Calculated properties

At the r2SCAN level, LiCaIrH6 [F-43m] shows a principal EFG component Vzz at the Li site of 0.00 ×10²¹ V/m², a principal EFG component Vzz at the Ca site of 0.00 ×10²¹ V/m², a principal EFG component Vzz at the Ir site of 0.00 ×10²¹ V/m², a principal EFG component Vzz at the H site of 1.17 ×10²¹ V/m², an EFG asymmetry parameter η at the H site of 0.21 and a H NQCC (absolute value) of 0.081 MHz.

At the r2SCAN level, SnAl3Au4La2 [P-4m2, #115] shows a principal EFG component Vzz at the La site of 6.14 ×10²¹ V/m², an EFG asymmetry parameter η at the La site of 0.51, a La NQCC (absolute value) of 30.6 MHz, a La NQR frequency ν_NQR (highest line) of 6.37 MHz, a principal EFG component Vzz at the Sn site of -9.23 ×10²¹ V/m² and an EFG asymmetry parameter η at the Sn site of 0.00.